Simulation summary

We ran DFT (r2SCAN) on MgZn3S4 (magnesium zinc sulfide) in R-3m and found that its net spin moment is 0.00 Bohr magnetons per atom.

We ran DFT (r2SCAN) on YGeO3 in C2/m and found that its net spin moment is 0.00 Bohr magnetons per atom.